DFT results

| crystal | space group | system | method | remark | result |
|---|---|---|---|---|---|
| tetragonal ZrO2 | - | substitutional palladium impurity at the zirconium site | r2SCAN meta-GGA | the spin is unsure | number of unpaired electrons in the +6 charge state 2; number of unpaired electrons in the +3 charge state 1; number of unpaired electrons in the +2 charge state 0.0; number of unpaired electrons in the 0 charge state 0.0; number of unpaired electrons in the -2 charge state 0.0; number of unpaired electrons in the -3 charge state 1 |
| WC | P-6m2 | free-standing (11-20) slab, 0.73 nm thick,, 5 monolayers, 300 K, transport along [0001] | RPBE on rescaled r2SCAN geometries | not checked against measurements; functionals differ widely on its moments | ballistic conductance per unit width at E − E_F = -0.2 eV 4.02 G₀/nm; ballistic conductance per unit width at E − E_F = -0.1 eV 3.78 G₀/nm; ballistic conductance per unit width at E − E_F = +0.1 eV 6.46 G₀/nm; ballistic conductance per unit width at E − E_F = +0.2 eV 6.68 G₀/nm |
| O in place of one Rh atom in the top plane of the Rh(100) surface | - | O relaxes off the site | BEEF-vdW on rescaled rev-vdW-DF2 geometries | the same calculation in rev-vdW-DF2 missed its lab check on pure metals | ΔE for host + H2O(g) → host with O replacing one Rh + H2(g) + Rh(s) 0.89 eV; ΔE_seg (this site minus the equivalent site at 3.7 Å depth) -2.83 eV |
| Si | - | nickel substitutional, Q = -1, S = 1/2, point group ~Cs | r2SCAN on HSE06 geometries | not the lowest state that a search found; the ground state is unsure | total nickel spin population 0.42 electrons; total silicon spin population 0.58 electrons |